Simulation summary

Calculations on Ge39TcTe8Se32 (P1) with r2SCAN yield a maximum local magnetic moment of 3.45 Bohr magnetons, a magnetisation μ0M of 0.00 T and an energy by which FM order is favored over the best competing order of -3 meV per magnetic atom.
With r2SCAN, we obtain for Ba4Sr5Mn8TiO27 (R3m, no. 160) a maximum local magnetic moment of 2.44 Bohr magnetons, a magnetisation μ0M of 0.00 T and an energy by which FM order is favored over the best competing order of -123 meV per magnetic atom.
With r2SCAN, we obtain for FePd3Cd (Cmmm) (remark: the magnetic order is undecided) a maximum local magnetic moment of 3.39 Bohr magnetons, a magnetisation μ0M of 0.59 T, an abs((N_↑ − N_↓)/(N_↑ + N_↓)) at EF of 52 % and an energy by which FM order is favored over the best competing order of 1 meV per magnetic atom.
With r2SCAN, we obtain for Ba4Sm2Cu5SbO14 (P4/mbm, no. 127) (remark: 4f moments left out) a maximum local magnetic moment of 0.50 Bohr magnetons, a magnetisation μ0M of 0.00 T, an abs((N_↑ − N_↓)/(N_↑ + N_↓)) at EF of 0.00 % and an energy by which FM order is favored over the best competing order of -62 meV per magnetic atom.
With r2SCAN, we obtain for CeNi3 (Immm, no. 71) a maximum local magnetic moment of 0.46 Bohr magnetons, a magnetisation μ0M of 0.03 T and an abs((N_↑ − N_↓)/(N_↑ + N_↓)) at EF of 28 %.
Calculations on MgNi2O4 (P4122, no. 91) with r2SCAN+U yield a maximum local magnetic moment of 1.66 Bohr magnetons, a magnetisation μ0M of 0.34 T and an energy by which FM order is favored over the best competing order of 1 meV per magnetic atom.
With r2SCAN, we obtain for Ag2Ru2O7 (Fd-3m, no. 227) a maximum local magnetic moment of 1.16 Bohr magnetons, a magnetisation μ0M of 0.15 T, an abs((N_↑ − N_↓)/(N_↑ + N_↓)) at EF of 12 % and an energy by which FM order is favored over the best competing order of -23 meV per magnetic atom.
With HSE06, we obtain for Sr2Mn2O4Se (Pnma) a maximum local magnetic moment of 3.20 Bohr magnetons, a magnetisation μ0M of 0.00 T and an energy by which FM order is favored over the best competing order of -80 meV per magnetic atom.
With r2SCAN+rVV10, we obtain for Sr3Cr4P4 (I4/mmm, no. 139) a maximum local magnetic moment of 2.81 Bohr magnetons, a magnetisation μ0M of 0.00 T, an abs((N_↑ − N_↓)/(N_↑ + N_↓)) at EF of 0.00 % and an energy by which FM order is favored over the best competing order of -213 meV per magnetic atom.
With r2SCAN+U, we obtain for CaCdCo6F16 (I422, no. 97) a maximum local magnetic moment of 2.72 Bohr magnetons, a magnetisation μ0M of 0.26 T and an energy by which FM order is favored over the best competing order of -9 meV per magnetic atom.
With r2SCAN, we obtain for Mn2Co5Ir9 (P-6m2) a maximum local magnetic moment of 3.32 Bohr magnetons, a magnetisation μ0M of 0.32 T, an abs((N_↑ − N_↓)/(N_↑ + N_↓)) at EF of 51 % and an energy by which FM order is favored over the best competing order of -12 meV per magnetic atom.
Calculations on inverse spinel NiGa2O4 (P4122, no. 91) with r2SCAN (remark: the magnetic order is undecided) yield a maximum local magnetic moment of 1.64 Bohr magnetons, a magnetisation μ0M of 0.33 T and an energy by which FM order is favored over the best competing order of -3 meV per magnetic atom.